crystal  case  method  remark  log10 of the rate constant of crossing the barrier in s⁻¹ (25 °C)  log10 of the rate constant of crossing the barrier in s⁻¹ (250 °C)  log10 of the rate constant of crossing the barrier in s⁻¹ (600 °C)
Ge(100)(2×1) with two Br atoms per dimer (one on each Ge)  etch step (*Ge)GeBr3 → *GeBr + GeBr2(g) (GeBr2 leaving; once the site has reacted with 2 Br2), 1.28 nm² slab model  transition-state theory on r2SCAN+rVV10  this method missed its lab check on barriers; includes the strain of a crowded layer  7.3  9.6  10.9